DFT results

| formula | space group | system | functional | result |
|---|---|---|---|---|
| Te2O3F2 | P-1 | sheet, 1 layer | rVV10 | conduction band minimum below the vacuum level 4.32 eV |
| MgMnF4 | C2/c | (010) face, 10.8 Å film | r2SCAN | ionization energy 6.24 eV |